Formula  Symmetry  Case  lab value  Theory  Remark  Energy of formation [eV per atom]
MgCd3S3Se  Fmm2  -  -  MACE-MPA-0 (machine-learned potential)  -  -0.70
cerium rhodium copper germanide Ce2RhCuGe4  Amm2  -  -  DFT-PBEsol  -  -0.70
hafnium tin platinum telluride HfSnPtTe6  Cm  -  -  MACE-MPA-0 (machine-learned potential)  -  -0.44
ruthenium lithium gallium germanide Ru4LiGaGe2  P4/mmm  -  -  DFT-r2SCAN  doubtful  -0.24
Cd5SSeTe3  Cm  -  -  DFT-r2SCAN  -  -0.63
Re3Se2Te4  P-6m2  -  -  optB86b-vdW  doubtful: it includes the strain energy of another functional's geometry  0.15
MnB2GeO6  R-3  magnetic ordering: ferromagnetic  -  DFT-HSE06  -  -2.18
intermetallic Cu3AgAl3  P1  P1 ordering, 42% unlike pairs  -  AM05  doubtful: it includes the strain energy of another functional's geometry  -0.10
tungsten iron arsenide W2Fe3As  P63/mmc  -  -  PET-OMat-S (machine-learned potential)  -  -0.01
Sn2Ge3Se5  Immm  -  -  PET-OMAD-S (machine-learned potential)  -  -0.31
Pb3Hg2S4Te  Imm2  -  -  TPSS  doubtful: it includes the strain energy of another functional's geometry  -0.20
Ni6SiSb  P4/mmm  -  -  BLYP  -  -0.08
Ti4CoNi3  P-1  P-1 order with 50% unlike pairs  -  DFT-HSE06  doubtful: it includes the strain energy of another functional's geometry  -0.31
intermetallic MnFe8Pd3  Pmmm  -  -  DFT-PBEsol  -  0.12
CoNi3In2  Cm  -  -  DFT-HSE06  doubtful: it includes the strain energy of another functional's geometry  -0.01
GeSe2  P63/mmc  -  GeSe2 (phase not stated): formation enthalpy = -93.2 kJ/mol (298.15 K)  PET-MAD-S 1.6 (machine-learned potential)  doubtful: it includes the strain energy of another functional's geometry  0.12
AlB4NP4  R3m  -  -  MS2  doubtful: it includes the strain energy of another functional's geometry  -0.19
SrPd2ZnAl  I-4m2  -  -  DFT-r2SCAN  -  -0.65
intermetallic NbNi5  C2/m  -  -  DFT-HSE06  -  -0.07
intermetallic PdFe8Pt  Cmmm  -  -  DFT-r2SCAN  doubtful: it includes the strain energy of another functional's geometry  -0.01
intermetallic TaCo3  I4/mmm  -  -  vdW-DF-cx  doubtful: it includes the strain energy of another functional's geometry  -0.23
MgCd3Se2Te2  Cmmm  -  -  BEEF-vdW  -  -0.50
intermetallic Co2AlGa2  P-3m1  -  -  MS0  -  -0.33
potassium mercury chloride KHgCl3  Pm-3m  -  KHgCl3 (phase not stated): formation enthalpy = -671.1 kJ/mol, or -1.391 eV/atom  DFT-HSE06  -  -1.21